DFT results

compound & space group & theory & remark & result \\
\hline
ZrHfC2(1 1 0) slab & P4/mmm, tetragonal & RPA, on RPBE's structures & - & E_ads^RPA(CO) -0.81 eV \\
ScZn11Al & C2/m & RPBE & −0.96 eV on another face & OH adsorption energy (RPBE) -1.22 eV \\
Ga3Co2La3 & Cmcm, orthorhombic & r²SCAN & - & density ρ 7.08 g/cm3; energy relative to competing phases 105 meV atom⁻¹; cohesive energy 4.13 eV/atom; DOS at the Fermi level 0.61 per eV per atom \\
MoAl24Y7O48 & C2, monoclinic & r²SCAN & - & G 89 GPa; E 227 GPa \\